When SnNbSr$_{2}$O$_{6}$ (#87) is calculated with r2SCAN meta-GGA, the density of states within about 0.2 eV of the Fermi energy is 0.168 states/eV per atom. We ran DFT (PBEsol) on Si$_{4}$C$_{3}$Ge (#8) and found that its density of states within about 0.2 eV of the Fermi energy is 0.111 states/eV per atom.